r2SCAN+rVV10 predicts that Sr4Hf3O10 (space group I4/mmm) has a formation energy of -3.6 eV per atom.
DFT (r2SCAN) gives GaCr4Te8 (space group F-43m) a formation energy of -0.4 eV per atom.
DFT (r2SCAN) gives Zr31ReGa16 (space group Fmm2) a formation energy of -0.5 eV per atom.
DFT (r2SCAN) gives Y3Au4Si4 (space group Immm) a formation energy of -0.8 eV per atom.
r2SCAN+rVV10 predicts that Mg4TeSe3 (space group R3m) has a formation energy of -1.3 eV per atom.
DFT (r2SCAN) gives rocksalt vanadium carbide (space group Fm-3m) a formation energy of -0.5 eV per atom. In experiments on it, the formation enthalpy is -24.35 kcal/mol, or -0.528 eV/atom (298 K, sample of questionable purity and stoichiometry, combustion calorimetry).
r2SCANh gives ThHf2N4 (space group Cmcm) a formation energy of -1.9 eV per atom.
DFT (r2SCAN) predicts that Cu2Ag (space group I4/mmm) has a formation energy of 0.1 eV per atom.
DFT (r2SCAN) predicts that Al72PO72N23 (space group P3m1) has a formation energy of -2.8 eV per atom.
hybrid DFT (HSE06) predicts that mercury tetraborate (space group Pmn21) has a formation energy of -2.1 eV per atom.
r2SCAN+rVV10 predicts that Na3Y(CO3)3 (space group Ama2) has a formation energy of -2.2 eV per atom.
r2SCAN+rVV10 predicts that Hg7Cd8PtSe8S8 (space group P1) has a formation energy of -0.4 eV per atom.